optB88-vdW gives TaHf2S4Se2 [Cm] a cell volume per atom of 22.1 Å³/atom. r2SCAN meta-GGA predicts that the (001) Pd3PtGe2 surface [C2/c] (d_slab = 5.7 Å) has a γ_surf of 1.30 J m⁻². HSE06 hybrid DFT predicts that the O_{Cl} defect in Hg3AsS4Cl [P63mc] (1 in every 4 substituted) has a lattice constant a of 7.490 Å, a cell length c of 9.995 Å, an average of the 3 shortest interatomic distances from the doping site of 2.169 Å and a relative variation of the volume per atom of 1.893 %. rVV10 predicts that a 2D sheet of MnSeTe [P3m1] (1-layer) has a density of states N(E) averaged over approximately EF ± 0.2 eV of 0.601 states/eV per atom, a spin polarisation of the electronic states near the Fermi level of -9.48 %, a largest on-site spin moment of 2.908 μB, an E_MCA/A of the film (> 0 for easy axis) of 1.558 mJ/m² and an orbital magnetic moment of the most magnetic element of 0.053 μB. mBEEF predicts that a neutral N vacancy in Ni6In2N [Fm-3m] (36-atom cell) (remark: doubtful: the average over energy may be far from the value at the Fermi level itself, and can even change the other way) has a density of states N(E) averaged over approximately EF ± 0.4 eV of 0.599 states/eV per atom. HSE06 hybrid DFT predicts that the Vac_{P}^0 defect (8-fold site) in Co7P4 [P-6m2] (33 atoms per supercell) has a density of states N(E) averaged over approximately EF ± 0.4 eV of 0.213 states/eV per atom, a spin polarisation of the electronic states near the Fermi level of 20.37 %, a total spin magnetic moment of the cell of 16.17 μB and a largest on-site spin moment of 2.138 μB. B1WC gives the Vac_{Si}^0 defect in ordered ZnGe0.5Si0.5N2 [I-42m] (40 atoms per supercell) a computed HOMO-LUMO gap of 1.097 eV, a total spin magnetic moment of the cell of 4 μB and a largest on-site spin moment of 0.569 μB. MS-PBEl gives the Vac_{In}^0 defect (site 3 of 7) in ordered In0.875Al0.125N [P3m1] (48-atom supercell, elemental reference states) (remark: doubtful: it includes the strain energy of another functional's geometry) a defect formation energy of 5.64 eV. GAM gives Sc4SnBi [Imma] (remark: doubtful: it includes the strain energy of another functional's geometry) a mixing energy relative to Sc2Sn and Sc2Bi in the P4/nmm structure of -12.55 meV/atom. r²SCAN+SOC gives the Vac_{Nb}^0 defect in Nb2CSb [R-3m] (28-atom supercell, elemental reference states) a defect formation energy of 1.97 eV. DFT (PBEsol) gives the (100) LaSc2Ga2 surface [I4/mmm] (d_slab = 8.8 Å) a density of states N(E) averaged over approximately EF ± 0.2 eV of 1.239 states/eV per atom. r2SCAN meta-GGA gives rutile VO2 a density of states N(E) averaged over approximately EF ± 0.4 eV of 0.461 states/eV per atom, a spin polarisation of the electronic states near the Fermi level of 99.63 % and a largest on-site spin moment of 0.960 μB. DFT-LDA gives the (010) CaSn2Se3 surface [C2/m] (d_slab = 12.7 Å) an ionisation energy of 5.16 eV. HSE06 hybrid DFT predicts that the (110) CaLaInGa surface [F-43m] (d_slab = 8.0 Å) has a computed band gap of 0.00 eV. r2SCAN meta-GGA gives La3PS2 [C2/m] a density of states N(E) averaged over approximately EF ± 0.4 eV of 0.438 states/eV per atom. HSE06 hybrid DFT gives the (110) ordered CoGe0.2Si0.8 surface [P4/m] (d_slab = 9.1 Å) a density of states N(E) averaged over approximately EF ± 0.2 eV of 0.201 states/eV per atom.